First-principles data

Formula & Space group & Case & Functional & Remark & Result \\
\hline
GaAs (gallium(III) arsenide) & F-43m, cubic & As-site Te at the (111) ISF, +1 charge state, referenced to the corresponding bulk site on the energetically favored side of the polar fault & HSE06 on r2SCAN geometries (VASP) & not checked against measurements; uncertain by about 0.005 eV from the potential step across the fault & site energy at 0.4 Å from the fault center toward the anion face (hexagonal stacking) -0.038 eV; segregation energy in a hexagonally stacked layer 2.9 Å from the fault centre towards the cation face -0.028 eV \\
WC (tungsten carbide) & P-6m2, hexagonal & H at an interstitial site, lowest-energy site, H coordinated by 3 W and 6 C & r2SCAN & rough, from a coarse k-mesh & relaxation volume 2.2 Å³ \\
amorphous SiO2 with 4.1 OH per nm² & - & bis(tert-butylimido)bis(dimethylamido)molybdenum adsorbed on a full inhibitor layer of butylphosphonic acid (bound by BuPO3H2 + OH* → PC4H10O3* + H2O; 3.4 per nm²), less one molecule per cell,, 1.45 nm² cell & transition-state theory on HSE06-D3(BJ)//r2SCAN+rVV10 & not checked against measurements; one patch of a glass that a learned potential made; the slab has a lower form; with estimated vibrations & Arrhenius desorption activation energy of the intact molecule at 250 °C 0.97 eV; log10 of the first-order rate constant for molecular desorption in s⁻¹ at 150 °C 8.2; log10 of the first-order rate constant for molecular desorption in s⁻¹ at 250 °C 10.4; log10 of the first-order rate constant for molecular desorption in s⁻¹ at 350 °C 11.9 \\
clean (111) facet of Cu & - & tricarbonyl(2,3-dimethylbutadiene)ruthenium adsorbed on a full inhibitor layer of butanethiol (bound by BuSH → C4H9S* + ½ H2; 6.1 per nm²), cell footprint 1.48 nm² & transition-state theory on optB88-vdW//r2SCAN+rVV10 & not checked against measurements; with estimated vibrations & log10 of the first-order rate constant for molecular desorption in s⁻¹ at 150 °C 12.8 \\
amorphous InGaZnO4 of low density (5.24 g/cm³) & - & O atom (neighbours Ga at 1.81 Å (which has 4 O), Zn at 1.93 Å (5 O), In at 2.20 Å (4 O); 2.78 Å from the defect) at interstitial H (charge -1; as H on metal; nearest metals In at 1.8 Å, In at 2.8 Å, Ga at 3.0 Å, Zn at 3.2 Å and In at 3.3 Å) & LAK on r2SCAN geometries & such values missed their lab check; a learned potential made the glass; usually not the lowest form at this charge; includes a lasting rearrangement of the glass & ¹⁷O quadrupolar coupling constant C_Q 4.02 MHz; electric field gradient asymmetry parameter 0.82 \\
Si(100)(2×1) with 0.5 ML OH and 0.5 ML H paired on each dimer, with OH confined to one side of the row & - & reacted acetylacetone (enol) (inserted into a surface Si-Si bond), θ = 0.85 nm⁻² & r2SCAN on r2SCAN+rVV10 geometries & other products may be lower & adsorbate-induced vacuum level shift relative to the adsorbate-free surface -0.11 eV \\
monoclinic P21/c Hf0.5Zr0.5O2 with 6.25% cation-site Al doping and 1.56% of O sites vacant for charge compensation & - & lattice-matched to the polar phase's (001) plane under -1% biaxial strain, own minimum-energy orientation, cation disorder from a single Hf15Zr15Al2O63 SQS & r2SCAN+rVV10 & - & average effective coordination number of Al 5.2; mean bond length of aluminum atoms 1.920 Å; average effective coordination number of Hf 6.6; mean bond length of hafnium atoms 2.115 Å; average effective coordination number of Zr 6.5; mean bond length of zirconium atoms 2.122 Å \\
amorphous 1:1:2 indium-gallium-zinc oxide & - & O atom (bonded to 1 In and 2 Zn; 3.21 Å from the defect) at an O vacancy holding one H (charge +1; as H on metal; the missing O was bonded to 1 In, 1 Ga and 2 Zn; nearest metals Zn at 2.0 Å, Zn at 2.0 Å, In at 2.2 Å, Ga at 2.5 Å and Zn at 3.4 Å) & LAK on r2SCAN geometries & such values missed their lab check; a learned potential made the glass & ¹⁷O quadrupolar coupling constant C_Q 3.49 MHz \\